At the DFT-r2SCAN level, Cl-doped Cu Σ5 (210)[001] symmetric tilt grain boundary (fcc) (X_Cu substitutional at the GB, distance to GB plane 0.9 Å, one X atom per 0.86 nm²) (remark: this method missed its lab check) shows a segregation energy relative to a substitutional site in bulk Cu (negative = favorable segregation) of -0.80 eV.
At the DFT-r2SCAN level, indium at the coincidence-site-lattice interface between copper (111) and tantalum-terminated rock-salt TaN(111) (on the highest-compression Cu site, 1 solute per 0.72 nm², 13:9 surface-cell ratio, 13.9° in-plane rotation, TaN under -2.3% and -2.3% strain) (remark: not checked against measurements; an idealized interface, with no sites tried inside the TaN; the partner has distorted) shows a segregation energy relative to a substitutional site in bulk Cu (negative = favorable segregation) of 0.76 eV.
At the DFT-r2SCAN level, S solute atom at a CSL interface of Cu(111) and Ru(0001) (replacing one Cu atom 0.6 Å from the interface, one solute per 0.72 nm², 13:12 commensurate surface cells, twist angle 16.1°, in-plane strains of -2.7% and -2.7% in Ru) (remark: not checked against measurements; an idealized interface, with no sites tried inside the Ru) shows a segregation energy relative to a substitutional site in bulk Cu (negative = favorable segregation) of -0.55 eV.
According to DFT-r2SCAN, interfacial Cl in the Cu(111)/bcc-Ta(110) coincidence-lattice supercell (substituting on the most compressed Cu site, one solute atom per 0.78 nm², matched at 14:10 surface cells, rotated by 10.2°, Ta strained by 3.1% and -2.7%) (remark: not checked against measurements; an idealized interface, with no sites tried inside the Ta) has a segregation energy relative to a substitutional site in bulk Cu (negative = favorable segregation) of -0.02 eV.
According to DFT-r2SCAN, Sn at the Cu(111)/Al-terminated wurtzite AlN(0001) coincidence interface (one impurity atom per 0.72 nm², near-coincidence match of 13:9 surface cells, in-plane rotation 13.9°, misfit accommodated by straining AlN -2.2% and -2.2%) (remark: not checked against measurements; an idealized interface, with no sites tried inside the AlN) has a solute binding energy at the most stable site relative to a substitutional site in bulk Cu, negative if bound of -0.39 eV.
At the DFT-PBEsol level, Ag at the coincidence interface of Cu(111) with Si-terminated 3C-SiC(111) (one solute atom per 0.72 nm², matched at 13:9 surface cells, rotated by 13.9°, SiC strained by -1.4% and -1.4%) (remark: not checked against measurements; an idealized interface, with no sites tried inside the SiC) shows a solute binding energy at the most stable site relative to a substitutional site in bulk Cu, negative if bound of -0.07 eV.
At the DFT-r2SCAN level, zirconium at the coincidence-lattice interface of copper (111) with the nitrogen-terminated (111) face of TiN (one impurity atom per 0.66 nm², near-coincidence match of 4:3 surface cells, in-plane rotation 30°, misfit accommodated by straining TiN -2.4% and -2.4%) (remark: not checked against measurements; an idealized interface, with no sites tried inside the TiN; the two sides sheared, so it depends on the coverage) shows a solute binding energy at the most stable site relative to a substitutional site in bulk Cu, negative if bound of -2.65 eV.
According to DFT-r2SCAN, palladium at the coincidence-lattice interface of copper (111) with the oxygen-terminated (0001) face of α-quartz SiO$_2$ (substitutional at the most loosely packed Cu site, 0.66 nm² per solute, 4:1 supercell matching, rotation 0°, in-plane strain in SiO$_2$ of 2.8% and 2.8%) (remark: not checked against measurements; an idealized interface, with no sites tried inside the SiO2) has a segregation energy relative to a substitutional site in bulk Cu (negative = favorable segregation) of 0.97 eV.